Simulation summary

ZnInGaO4 (R3m), O migration by the vacancy mechanism, charge: -2, path: the easiest that leads in all three directions
functional: r2SCAN on a learned potential's paths
migration energy for three-dimensional diffusion: 1.82 eV

sinoite (Si2ON2), Si-site Mg (Mg_Si)
functional: hybrid DFT (HSE06)
(+2/0) level relative to the valence band maximum: 0.54 eV
(+2/0) level's depth below the conduction band minimum: 6.05 eV
(0/−1) level relative to the valence band maximum: 1.20 eV
(0/−1) level's depth below the conduction band minimum: 5.39 eV
(−1/−2) level relative to the valence band maximum: 1.86 eV
(−1/−2) level's depth below the conduction band minimum: 4.73 eV

Hg2PBrCl (C2/m), S on Cl's site
functional: r2SCAN+rVV10 with HSE06 band edges
(+3/+1) level relative to the valence band maximum: 0.20 eV
(+3/+1) level's depth below the conduction band minimum: 1.93 eV
(+1/−1) level relative to the valence band maximum: 0.75 eV
(+1/−1) level's depth below the conduction band minimum: 1.39 eV

Li3NbO4 (I-43m), interstitial Nb
functional: hybrid DFT (HSE06)
ZPL position for hole capture by a center of charge +4: 2.86 eV
relaxation energy E_rel (hole capture, initial charge +4): 1.32 eV
mean energy of the phonons coupled to hole capture by a centre of charge +4: 71 meV
Huang–Rhys factor (lower bound) for hole capture in the +4 charge state: 18.8
classical barrier for nonradiative hole capture in charge state +4: 0.44 eV
PL peak position for radiative hole capture by the +4 charge state: 1.53 eV